First-principles data

RPBE predicts that the clean RuAl(110) surface with an adsorbed Re_6 cluster (non-reacted adsorption configuration) (remark: the same calculation in r2SCAN+rVV10 missed its lab check) has a total energy difference, heaped or upright configuration minus flat-lying configuration of 0.29 eV. PBEsol gives Nb_4 cluster on monolayer WS₂ (non-reacted adsorption configuration) (remark: the same calculation in r2SCAN+rVV10 missed its lab check) a total energy difference, heaped or upright configuration minus flat-lying configuration of -0.89 eV. PBEsol gives a 3-atom Mn cluster on θ-TaN(0001), with a full layer of NH in the places of the next N (unreacted with the surface) (remark: the same calculation in r2SCAN+rVV10 missed its lab check; rests on an intact structure that is metastable against reacting with the surface; an idealized termination) a total energy difference, heaped or upright configuration minus flat-lying configuration of 1.06 eV. RPBE predicts that 6-atom niobium cluster on the (110) surface of tantalum (non-reacted adsorption configuration) (remark: the same calculation in r2SCAN+rVV10 missed its lab check) has a total energy difference, heaped or upright configuration minus flat-lying configuration of 0.56 eV. rev-vdW-DF2 predicts that Pt_4 on OH-covered monoclinic HfO₂(1̄11) (terminal OH: 2.3 nm⁻², bridging OH: 2.3 nm⁻²) (non-reacted adsorption configuration) (remark: the same calculation in r2SCAN+rVV10 missed its lab check) has a total energy difference, heaped or upright configuration minus flat-lying configuration of -0.64 eV. rev-vdW-DF2 gives a 6-atom Sb cluster on bare MgO(100) (unreacted with the surface) (remark: the same calculation in r2SCAN+rVV10 missed its lab check; the flat form isn't level) a total energy difference, heaped or upright configuration minus flat-lying configuration of -1.57 eV. RPBE predicts that a 2-atom Bi cluster on bare CoSi2(111), ending in a Si-Co-Si trilayer (unreacted with the surface) (remark: the same calculation in r2SCAN+rVV10 missed its lab check) has a total energy difference, heaped or upright configuration minus flat-lying configuration of 2.50 eV. HSE06+D3(BJ)//r2SCAN+rVV10 gives a 4-atom Fe cluster on bare β-Si3N4(0001) (unreacted with the surface) (remark: the same calculation in r2SCAN+rVV10 missed its lab check; an atom lies within the surface; the surface is metastable, as it has a lower form) a total energy difference, heaped or upright configuration minus flat-lying configuration of 0.52 eV. r2SCAN+rVV10 gives 4-atom iron cluster on the (111) surface of copper (non-reacted adsorption configuration) (remark: this method missed its lab check) a total energy difference, heaped or upright configuration minus flat-lying configuration of 0.56 eV. r2SCAN+rVV10 gives Mn_4 cluster on monolayer MoSe₂ (non-reacted adsorption configuration) (remark: this method missed its lab check) a total energy difference, heaped or upright configuration minus flat-lying configuration of -0.16 eV. PBEsol gives the Bi_3 cluster on the clean wurtzite ZnO(101̄0) surface (non-reacted adsorption configuration) (remark: the same calculation in r2SCAN+rVV10 missed its lab check) a total energy difference, heaped or upright configuration minus flat-lying configuration of 0.95 eV. PBEsol predicts that Nb_5/α-cristobalite SiO₂(101) with 4.9 single Si–OH groups per nm² (non-reacted adsorption configuration) (remark: the same calculation in r2SCAN+rVV10 missed its lab check; may include a change of the surface itself; rests on an intact structure that is metastable against reacting with the surface; the flat form isn't level) has a total energy difference, heaped or upright configuration minus flat-lying configuration of -1.67 eV. PBEsol gives the clean ZrN(100) surface with an adsorbed Sn_6 cluster (non-reacted adsorption configuration) (remark: the same calculation in r2SCAN+rVV10 missed its lab check; the flat form isn't level) a total energy difference, heaped or upright configuration minus flat-lying configuration of 0.06 eV. r2SCAN+rVV10 gives a 4-atom Sn cluster on bare Ge(100), with buckled dimers (p(2×2)) (unreacted with the surface) (remark: this method missed its lab check; the flat form isn't level) a total energy difference, heaped or upright configuration minus flat-lying configuration of 1.21 eV. HSE06+D3(BJ)//r2SCAN+rVV10 predicts that a 6-atom Nb nanocluster on a bare rutile TiO₂(110) support (non-reacted adsorption configuration) (remark: the same calculation in r2SCAN+rVV10 missed its lab check; rests on an intact structure that is metastable against reacting with the surface; the program warned about an electronic state; depends on the slab's thickness) has a total energy difference, heaped or upright configuration minus flat-lying configuration of -0.24 eV. r2SCAN+rVV10 gives Mn_5 adsorbed on pristine β-Mo₂N(001) (non-reacted adsorption configuration) (remark: this method missed its lab check; rests on an intact structure that is metastable against reacting with the surface; the slab's magnetism may be an artefact) a total energy difference, heaped or upright configuration minus flat-lying configuration of 0.68 eV.